First-principles data

With ωB97M-V//ωB97X-D3(BJ), we obtain for the gas-phase dissociation MgBr(OH) → Mg(OH) + Br (remark: not checked against measurements) a bond dissociation energy at 0 K of 4.19 eV.
With r²SCAN, we obtain for w-Al0.67Sc0.33N:B with B at 8.33% of cation sites ((0001) film, +2% epitaxial strain, one Al28Sc16B4N48 SQS supercell) (remark: the same calculation in r2SCAN+rVV10 missed its lab check) an optical permittivity perpendicular to c of 5.13 and an optical permittivity along c of 5.40.
With rev-vdW-DF2, we obtain for a stack of MoS2, MoS2 and WS2 (bottom to top) in AbA CaC BcB stacking (bottom-up stacking notation, uppercase anions, strained into a commensurate 1×1 cell) (remark: not checked against measurements) a valence band maximum relative to the vacuum above of -5.465 eV and a conduction band minimum relative to the vacuum above of -4.354 eV.
With r2SCAN-D4//ωB97X-D3(BJ), we obtain for the gas-phase reaction CoCp(CO) + Si(OH)(NH2)3 → CoH(OSi(NH2)3)Cp(CO) (second reactant: a molecular model of a silanol on nitride; surface modeled: silicon nitride) (remark: not checked against measurements) an activation enthalpy at 298 K (from separated reactants, triplet path) of 80.6 kJ/mol.